Simulation summary

Q: What does hybrid DFT (HSE06) give for RhSnAs in P21/c?
A: The computed band gap with spin-orbit coupling is 0.00 eV.

Task: estimate the hybrid DFT (HSE06) result for CsCdSb in P4/nmm.
Answer: computed band gap with spin-orbit coupling 0.00 eV